DFT results

Formula	Case	Theory	Remark	Vertical photoluminescence energy for hole capture at charge -2 [eV]
monoclinic hafnium oxide	substitutional F on the O site next to a H interstitial defect, on the O site with 3 Hf neighbours at a mean 2.08 Å, net spin 1 μB at charge -1 and 0 μB at charge -2, in a metastable form at charge -2	DD-r2SCAN	one charge is never the lowest (negative U); the host also self-traps holes; such values missed their lab check	5.41